First-principles data

- B2 InRh: DFT (r2SCAN) absorption of a small sphere in water (400 to 700 nm) 19 μm²/μm³, absorption of a small sphere in water (700 to 1350 nm) 7.6 μm²/μm³
- LaCaSr2 (space group P4mm): DFT (r2SCAN) mean Bader charge (Sr) 0.43 e, mean Bader charge (Ca) 0.32 e, mean Bader charge (La) -1.18 e
- Ce3LiRb4Se8 (space group R-3m): r2SCAN+rVV10 states at the Fermi level per eV per atom of its element (Ce 5d) 0.005, states at the Fermi level per eV per atom of its element (Ce 4f) 4.89, states at the Fermi level per eV per atom of its element (Se 4p) 0.004
- lithium dysprosium double tungstate (space group P2/c): r2SCAN shifted to the HSE06 gap refractive index at 589 nm (along b) 2.08, refractive index at 589 nm (nearly perpendicular to the bc plane) 2.11, refractive index at 589 nm (at 10° from c) 2.19
- Sr2Ca2Zn3Si5 (space group P-6m2): DFT (r2SCAN) shear modulus 41.9 GPa, Young's modulus 101 GPa, Poisson ratio 0.21, density 3.69 g/cm³, hydrostatic bulk modulus 55.9 GPa, universal anisotropy index 0.13
- AgInHfTe3 (space group Cmcm): r2SCAN shifted to the HSE06 gap with spin–orbit coupling refractive index at long wavelengths 4.48, electronic permittivity 20.0, refractive index at 589 nm 4.30, birefringence at long wavelengths 0.898, birefringence at 589 nm 0.447, onset of direct absorption at 1 per μm 0.39 eV
- Y7Mg2Co2 (space group Imm2): DFT (r2SCAN) (remark: metallic, and in good metals electrons carry most of the heat) bulk over shear modulus 2.33, longitudinal sound speed 3.98 km/s, transverse sound speed 2.08 km/s, mean sound speed 2.32 km/s, Debye temperature 229 K, minimum lattice thermal conductivity 0.50 W/(m K)
- PdIr2Mg6 (space group P-3m1): DFT (r2SCAN) shear modulus 45.3 GPa, Young's modulus 117 GPa, Poisson ratio 0.29, density 7.10 g/cm³, hydrostatic bulk modulus 92.4 GPa, universal anisotropy index 1.3
- ZnCaSb2 (space group Pnma): r2SCAN+rVV10 volume 25.4 Å³/atom
- GdFeO3-type VTmO3: r2SCAN+U shifted to the HSE06 gap refractive index at long wavelengths 2.12, electronic permittivity 4.48, refractive index at 589 nm 2.17, birefringence at long wavelengths 0.069, birefringence at 589 nm 0.082, Abbe number 22
- CrIn2MnO6 (space group P1): r2SCAN+U gap slope with pressure -5.4 meV/GPa, calculated gap slope with log volume 0.94 eV, calculated least direct gap slope with log volume -0.20 eV, log moment slope with log volume 0.31, hydrostatic bulk modulus 174 GPa
- Cd6RhO8 (space group Fm-3m): DFT (r2SCAN) reflectance (450 nm) 19 %, reflectance (550 nm) 18 %, reflectance (633 nm) 17 %, reflectance (650 nm) 17 %
- PuCs3S3 (space group P-1): r2SCAN+rVV10 mean Bader basin volume (Cs) 41.2 Å³, mean Bader basin volume (Pu) 25.9 Å³, mean Bader basin volume (S) 41.9 Å³
- NbCuF6 (space group Fm-3m): hybrid DFT (HSE06) calculated least direct gap 1.95 eV, calculated band gap with spin-orbit coupling 1.90 eV
- MnLaGe3 (space group I4mm): DFT (r2SCAN) states at the Fermi level per eV per atom of its element (La 5d) 0.32, states at the Fermi level per eV per atom of its element (La 4f) 0.099, states at the Fermi level per eV per atom of its element (Mn 3d) 0.79, states at the Fermi level per eV per atom of its element (Ge 4s) 0.045, states at the Fermi level per eV per atom of its element (Ge 4p) 0.27
- SnPd2Zr2 (space group P4/mbm): DFT (r2SCAN) interband ε2 (0.5 eV) 24, interband ε2 (0.75 eV) 31, interband ε2 (1 eV) 41, interband ε2 (1.25 eV) 32, interband ε2 (1.5 eV) 25, interband ε2 (2 eV) 26
- In3BaGe2 (space group C2/m): DFT (r2SCAN) mean interband ε2 from 800 to 2500 nm 37
- Ba2AlSn2F11 (space group P32): DFT (r2SCAN) mean Bader charge (Ba) 1.76 e, mean Bader charge (Al) 2.63 e, mean Bader charge (Sn) 1.58 e, mean Bader charge (F) -0.85 e
- La2SiN3 (space group Cmce): DFT (r2SCAN) electrons per atom (filled shells, La 5d) 1.5, band centre from the Fermi level (filled shells, La 5d) -3.68 eV, electrons per atom (filled shells, La 4f) 0.2, band centre from the Fermi level (filled shells, La 4f) -3.16 eV, electrons per atom (filled shells, Si 3p) 1.0, band centre from the Fermi level (filled shells, Si 3p) -6.57 eV
- TiNb2O7 (space group P1): r2SCAN with spin–orbit coupling valence spin splitting 0.00 meV, conduction spin splitting 0.00 meV
- Ag2Mg3F8 (space group C2/m): r2SCAN shifted to the HSE06 gap onset of direct absorption at 1 per μm 5.34 eV, calculated onset above band gap 0.78 eV, onset of direct absorption at 10 per μm 7.79 eV, direct absorption at 589 nm 0.00 per μm, efficiency of an ideal solar cell 0.5 μm thick by direct absorption 0.0 %
- Pd3ScBa2As4 (space group P-4m2): DFT (r2SCAN) volume 22.1 Å³/atom
- DyCe3Rb4S8 (space group R-3m): r2SCAN+rVV10 volume 28.9 Å³/atom
- MnMgRbCl5 (space group C2/c): r2SCAN+U+rVV10 electrons per atom (filled shells, Rb 4p) 6.0, band centre from the valence band top (filled shells, Rb 4p) -8.57 eV, electrons per atom (filled shells, Mn 3d) 5.2, band centre from the valence band top (filled shells, Mn 3d) -2.29 eV, electrons per atom (filled shells, Cl 3p) 5.7, band centre from the valence band top (filled shells, Cl 3p) -1.68 eV